Simulation summary

Task: estimate the r²SCAN+rVV10 result for the reaction Si-H + H2O → Si-OH + H2 of one molecule with one Si-H bond in hydrogenated amorphous silicon carbonitride (SiCN:H) with 39% H (modelled as Si36N22C28H54) (at one 1.48 Å bond picked for a low product, with the attacked Si bonded to 2 H, 1 N and 1 C, and the leaving H to 1 Si, before the molecule comes) (remark: the glass is a bond-switching model).
Answer: Bader charge on Si at the site of attack 2.79 e and AIM charge on the departing hydrogen atom -0.65 e

Task: estimate the r²SCAN+rVV10 result for the reaction Si-N + H2 → Si-H + H-N of one molecule with one Si-N bond in hydrogenated amorphous silicon nitride (SiN:H) with 20% H (modelled as Si44N62H26) (at one 1.75 Å bond picked for a low transition state, with the attacked Si bonded to 4 N, and the leaving N to 3 Si at angles of 116° and 133° to the bond, with the molecule beside it, before it reacts) (remark: the glass is a bond-switching model).
Answer: Bader charge on Si at the site of attack 3.04 e, AIM charge on the departing nitrogen atom -2.28 e, Bader charge of the molecule-derived attacking H -0.03 e and QTAIM charge of the transferred H atom 0.02 e

Q: What does r²SCAN+rVV10 give for the reaction Si-O + H2O → Si-OH + H-O of one molecule with one Si-O bond in SiO2 (amorphous, Si:OH = 6:1, model formula Si36O75H6) (initial state with the molecule next to one representative site: d(Si–O) = 1.62 Å, ∠Si–O–Si = 131°, attacked Si neighbors 4 O, leaving O neighbors 2 Si) (remark: the glass is a bond-switching model)?
A: The Bader charge on Si at the site of attack is 3.27 e, the AIM charge on the departing oxygen atom is -1.62 e, the QTAIM charge of the molecule's O atom is -1.27 e and the QTAIM charge of the transferred H atom is 0.63 e.

Q: What does r²SCAN+rVV10 give for the reaction Si-N + H2O → Si-OH + H-N of one molecule with one Si-N bond in Hf2Si2O5N2 (amorphous) (at one 1.69 Å bond picked as typical, with the attacked Si bonded to 3 O and 1 N, and the leaving N to 2 Si and 1 Hf at angles of 121° and 139° to the bond, at the transition state) (remark: a learned potential made the glass; the attacked bond doesn't fully break)?
A: The Bader charge on Si at the site of attack is 3.21 e, the AIM charge on the departing nitrogen atom is -2.02 e, the QTAIM charge of the molecule's O atom is -1.34 e and the QTAIM charge of the transferred H atom is 0.52 e.

Q: What does r²SCAN+rVV10 give for the reaction Si-O + H2O → Si-OH + H-O of one molecule with one Si-O bond in HfSiO4 (amorphous) (at one 1.61 Å bond picked as typical, with the attacked Si bonded to 4 O, and the leaving O to 1 Si and 2 Hf at angles of 96° and 159° to the bond, at the transition state) (remark: a learned potential made the glass; other bonds change too; the attacked bond doesn't fully break)?
A: The Bader charge on Si at the site of attack is 3.23 e, the AIM charge on the departing oxygen atom is -1.46 e, the QTAIM charge of the molecule's O atom is -1.38 e and the QTAIM charge of the transferred H atom is 0.64 e.

Task: estimate the r²SCAN+rVV10 result for the reaction Si-O + H2 → Si-H + H-O of one molecule with one Si-O bond in SiOCN glass (H atomic fraction 11%, model stoichiometry Si40O40N18C10H14) (at one 1.63 Å bond picked as typical, with the attacked Si bonded to 3 O and 1 C, and the leaving O to 2 Si at an angle of 160° to the bond, before the molecule comes) (remark: the glass is a bond-switching model).
Answer: Bader charge on Si at the site of attack 3.14 e and AIM charge on the departing oxygen atom -1.64 e

Q: What does r²SCAN+rVV10 give for the reaction Si-O + HBr → Si-Br + H-O of one molecule with one Si-O bond in SiO2 (amorphous) (activated complex for one scissile bond (1.64 Å, chosen for a low TS), attacked Si center bound to 4 O, leaving-group O to 2 Si at 128° to the scissile bond) (remark: a learned potential made the glass)?
A: The Bader charge on Si at the site of attack is 3.16 e, the AIM charge on the departing oxygen atom is -1.55 e, the QTAIM charge of the molecule's Br atom is -0.63 e and the QTAIM charge of the transferred H atom is 0.64 e.

Q: What does r²SCAN+rVV10 give for the reaction Si-CH3 + H2O → Si-OH + CH4 of one molecule with one Si-CH3 bond in porous OSG (SiCOH) with CH3/Si = 2/3 (Si27C18O45H54 cell) (at one 1.84 Å bond picked for a low transition state, with the attacked Si bonded to 3 O and 1 C, and the leaving C to 3 H and 1 Si at angles of 110°, 111° and 111° to the bond, before the molecule comes) (remark: the glass is a bond-switching model)?
A: The Bader charge on Si at the site of attack is 3.16 e and the AIM charge on the departing carbon atom is -0.72 e.